Simulation summary

At the revM06 level, ordered Zr0.75Ti0.25O2 (space group I-42m) ((001) biaxial strain, ε = +1.6%) shows a calculated min. direct gap of 7.259 eV. At the HSE06 hybrid DFT level, ordered In0.2Al0.8P0.2Sb0.8 (space group I-4) (1 GPa) shows a calculated min. direct gap of 2.092 eV, a G_VRH of 33.61 GPa, a Young's modulus (Voigt–Reuss–Hill average) of 85.77 GPa, a second-order elastic constant C11 of 101.9 GPa, a second-order elastic constant C12 of 41.40 GPa and a second-order elastic constant C13 of 48.10 GPa.